First-principles data

Calculations on wolframite-type manganese molybdate with r²SCAN0 yield a theoretical band gap E$_{g}$ of 3.86 eV.

With MS2, we obtain for enargite-type copper thiophosphate a theoretical band gap E$_{g}$ of 1.51 eV.